Calculated properties

transition-state theory on rev-vdW-DF2//r2SCAN+rVV10 run on amorphous Si₃N₄ with 4.3×10¹⁴ cm⁻² NH₂ and 4.3×10¹⁴ cm⁻² NH, reaction [C2H2O2]H* + RuO4 → [C2H2O2]ORuO2(OH)* at a full inhibitor layer of acetic acid (bound by AcOH + NH2* → C2H3O2* + NH3; 4.3 per nm²), less one molecule per cell,, A = 1.16 nm², P = 10 Pa (remark: not checked against measurements; its edge-sharing tetrahedra may be unusually reactive; one patch of a glass that a learned potential made; the slab has a lower form; with estimated vibrations) finished: log10 of the net rate per site in s⁻¹, ignoring competing reactions (150 °C) = -8.3, log10 of the net rate per site in s⁻¹, ignoring competing reactions (250 °C) = -6.9, log10 of the net rate per site in s⁻¹, ignoring competing reactions (350 °C) = -7.4
transition-state theory on r2SCAN+rVV10 run on a-HfO₂ with a surface OH coverage of 6.7 per nm², reaction [I]* + HfCp(NMe2)3 → NMe2* + [I]Hf(C5H5)(NMe2)2 (HfCp(NMe2)3 = (cyclopentadienyl)tris(dimethylamido)hafnium) at a full inhibitor layer of iodoethane (bound by EtI → C2H5* + I*; 1.7 per nm²), A = 1.19 nm², P = 10 Pa (remark: not checked against measurements; from a constrained structure, not a true saddle; one patch of a glass that a learned potential made; other bonds change too; with estimated vibrations) finished: log10 of the net rate per site in s⁻¹, ignoring competing reactions (150 °C) = -9.7, log10 of the net rate per site in s⁻¹, ignoring competing reactions (250 °C) = -9.2, log10 of the net rate per site in s⁻¹, ignoring competing reactions (350 °C) = -8.9
transition-state theory on ωB97M-V//r2SCAN+rVV10 run on methyl-functionalized amorphous SiO₂ (model of SiOCH) with 2.8 Si-CH₃/nm² and 1.4 OH/nm², reaction Ru(tmm)(CO)3 → Ru(tmm)(CO)2* + CO (Ru(tmm)(CO)3 = tricarbonyl(trimethylenemethane)ruthenium) at a full inhibitor layer of HCOOH (bound by HCOOH + OH* → CHO2* + H2O; 1.4 per nm²), A = 1.45 nm², P = 10 Pa (remark: not checked against measurements; an unconfirmed saddle; one patch of a glass that a learned potential made; the slab may have a lower form; with estimated vibrations) finished: log10 of the net rate per site in s⁻¹, ignoring competing reactions (150 °C) = -14.0, log10 of the net rate per site in s⁻¹, ignoring competing reactions (250 °C) = -11.4, log10 of the net rate per site in s⁻¹, ignoring competing reactions (350 °C) = -9.7
transition-state theory on optB88-vdW//r2SCAN+rVV10 run on clean Ru(0001) surface, reaction RuO4 → RuO4* (between the inhibitors) at a full inhibitor layer of butylphosphonic acid (bound by BuPO3H2 → PC4H10O3* + ½ H2; 5.7 per nm²), less one molecule per cell,, A = 1.57 nm², P = 10 Pa (remark: not checked against measurements; from a constrained structure, not a true saddle; its electronic state is in doubt; other bonds change too; the adsorbed precursor is ionized, so this holds only at about one per cell; the reference layer relaxed to a lower form; the top may be a constrained point on the way into the layer; with estimated vibrations) finished: log10 of the net rate per site in s⁻¹, ignoring competing reactions (150 °C) = 4.3, log10 of the net rate per site in s⁻¹, ignoring competing reactions (250 °C) = 4.3, log10 of the net rate per site in s⁻¹, ignoring competing reactions (350 °C) = 4.2
transition-state theory on HSE06-D3(BJ)//r2SCAN+rVV10 run on a-Al₂O₃ with a surface OH coverage of 7.2 per nm², reaction O-H* + MoCl5 → O-MoCl4* + HCl at a full inhibitor layer of butylphosphonic acid (bound by BuPO3H2 + OH* → PC4H10O3* + H2O; 5.4 per nm²), A = 1.11 nm², P = 10 Pa (remark: not checked against measurements; from a constrained structure, not a true saddle; one patch of a glass that a learned potential made; the final products' energy is unknown; the reference layer relaxed to a lower form; the slab has a lower form; with estimated vibrations) finished: log10 of the net rate per site in s⁻¹, ignoring competing reactions (250 °C) = -89.5, log10 of the net rate per site in s⁻¹, ignoring competing reactions (400 °C) = -70.1, log10 of the net rate per site in s⁻¹, ignoring competing reactions (550 °C) = -57.7
transition-state theory on r2SCAN+rVV10 run on clean W(110) surface, reaction Hf(NMe2)4 → C8H23HfN4* + H* (by C-H scission; Hf(NMe2)4 = tetrakis(dimethylamido)hafnium) at a full inhibitor layer of hexafluoroacetylacetone (enol) (bound by Hhfac → C5HO2F6* + ½ H2; 2.0 per nm²), A = 1.48 nm², P = 10 Pa (remark: not checked against measurements; a product has no bond to the surface, and might desorb; assumes that the H is carried off; the inhibitors move aside, over an unknown barrier; with estimated vibrations) finished: log10 of the net rate per site in s⁻¹, ignoring competing reactions (150 °C) = 1.5, log10 of the net rate per site in s⁻¹, ignoring competing reactions (250 °C) = -0.1, log10 of the net rate per site in s⁻¹, ignoring competing reactions (350 °C) = -1.1
transition-state theory on r2SCAN+rVV10 run on bare TiN(100) surface, reaction Ru(EtCp)(dmpd) → Ru(dmpd)* + EtCp* (Ru(EtCp)(dmpd) = (2,4-dimethylpentadienyl)(ethylcyclopentadienyl)ruthenium) at a full inhibitor layer of trimethoxy(propyl)silane (bound by Si(nPr)(OMe)3 → SiC5H13O2* + CH3O*; 1.7 per nm²), A = 1.78 nm², P = 10 Pa (remark: not checked against measurements; a product has no bond to the surface, and might desorb; a spectator ligand has slipped on or left its metal; from a constrained structure, not a true saddle; its electronic state is in doubt; the product can fall back, so it assumes a further step that takes 1 s; with estimated vibrations) finished: log10 of the net rate per site in s⁻¹, ignoring competing reactions (150 °C) = -31.7, log10 of the net rate per site in s⁻¹, ignoring competing reactions (250 °C) = -26.3, log10 of the net rate per site in s⁻¹, ignoring competing reactions (350 °C) = -24.2